vdW-DF run on Fe2Pd3Ni3 (space group Pmmm), -2% biaxial strain in the (001) plane finished: density of states within about 0.2 eV of the Fermi level = 0.786 states/eV per atom, spin polarisation near the Fermi level = -62.41 %, largest spin moment on one atom = 3.101 μB
SCAN+rVV10 run on B6 Nb1 Sc2 (space group P6/mmm, no. 191) finished: density of states within about 0.2 eV of the Fermi level = 0.175 states/eV per atom
SevenNet-0 (machine-learned potential) run on Pb1 S3 V1 (space group Cmc2_1, no. 36) (remark: without LO-TO splitting) finished: top optical phonon = 426 cm⁻¹
DFT-PBEsol run on Ag2 Fe3 Ge1 (space group R-3m, no. 166) (remark: not the ground state) finished: density = 9.234 g/cm³, mean distance to the nearest neighbour = 2.560 Å, lattice constant a = 4.920 Å, lattice constant c = 11.73 Å, mean distance from the Ag site to its 16 nearest neighbours = 2.891 Å
WC run on In1 Ni5 (space group P-62m, no. 189) (remark: doubtful: it includes the strain energy of another functional's geometry) finished: energy of formation = -0.02 eV per atom
PET-MAD-S 1.6 (machine-learned potential) run on Ag1 Al2 La1 Pt2 (space group P-3m1, no. 164) finished: volume = 19.2 Å³ per atom
DFT (LDA) run on Cd1 Hf1 O3 (space group R3c, no. 161), ordering with R3 symmetry, 100% of pairs unlike (remark: doubtful: it includes the strain energy of another functional's geometry) finished: energy relative to the R-3 order = -14.83 meV/atom
DFT-PBEsol run on HfAg8 (space group I4/mmm) finished: lowest optical phonon at the zone centre (negative if imaginary) = 87.05 cm⁻¹
DFT-PBEsol run on wurtzite ZnS (space group P63mc), +1.5% biaxial strain in the (11-20) plane finished: calculated smallest direct gap = 1.966 eV [experiment: unstrained ZnS (2H, P63mc): band gap 3.91 eV (2 K, gap at Gamma)]
PET-MAD-S 1.6 (machine-learned potential) run on Y2In4O9 (space group Cm), +2% biaxial strain in the (001) plane, other dimensions held finished: energy relative to the unstrained cell = 11.36 meV/atom, mean in-plane stress, positive in tension = 6.775 GPa
HLE17 run on Br6 Ca1 Rb1 Sb1 (space group P-31m, no. 162) finished: mean electron mass = 1.53 electron masses
PET-OMat-S (machine-learned potential) run on C2 Fe2 Pr1 (space group I4/mmm, no. 139) finished: elastic constant C44 = 57.96 GPa, Poisson's ratio (Hill average) = 0.272, longitudinal speed of sound in a polycrystal = 5.896 km/s, transverse speed of sound in a polycrystal = 3.299 km/s, elastic Debye temperature = 474.8 K